DFT results

Within DFT-r2SCAN, InSb is found to have a LSPR quality factor −ε′/ε″ (λ = 250 nm) of 0.22, a R(250 nm) of 48 %, a T$_{vis}$ (daylight, 10 nm thick film) of 31 % and a ΔR between polarizations at 250 nm of 0 points.